Formula; System; Theory; Remark; Result
α-cristobalite SiO2(101) at a hydroxyl coverage of 4.9 nm⁻² (one OH per silanol Si); "reaction O-Ta(NMe2)4* + N2H4 → O-Ta(NMe2)3(NHNH2)* + HNMe2 (co-reactant's ligand exchange; following O-H* + Ta(NMe2)5 → O-Ta(NMe2)4* + HNMe2; the grafted Ta is bonded to one O of the surface), cell area 1.63 nm²"; r²SCAN+rVV10; the saddle covers only a later part of the step; "zero-point correction to the activation barrier (from the start of the path) -0.08 eV; zero-point energy correction to the transition-state energy relative to the separated reactants 0.00 eV"
H-terminated Ge(111) (one H per surface Ge atom); etch step (*Ge)GeH2F + HCl(g) → *GeH + GeH2ClF(g) (HCl breaking the last Ge-Ge back bond), cell area 1.25 nm²; r²SCAN+rVV10; -; "zero-point energy term ΔZPE in the reaction barrier from the adsorbed state -0.07 eV; ZPE correction to the transition-state energy relative to the separated reactants -0.02 eV; ΔE_ZPE of adsorption into the pre-reaction state 0.04 eV; ZPE(separated products) − ZPE(separated reactants) 0.04 eV"